r2SCAN meta-GGA predicts that a substitutional Mo atom (MoC) in diamond (C) (charge -1, 1 unpaired electron) (remark: rough, as its electronic state depends on the k-points) has an off-centre shift of molybdenum relative to the lattice site of 0.01 Å. r2SCAN meta-GGA predicts that a Mo atom occupying a C lattice site (MoC) in 4H-SiC (4H polytype, hexagonal (h) C site, charge +2, Mo relaxed off the site, like an interstitial beside a vacancy) has an off-centre shift of molybdenum relative to the lattice site of 1.54 Å. r2SCAN meta-GGA predicts that a Mo atom occupying a B lattice site (MoB) in zinc-blende BP in F-43m (charge -1) has an off-centre shift of molybdenum relative to the lattice site of 0.00 Å.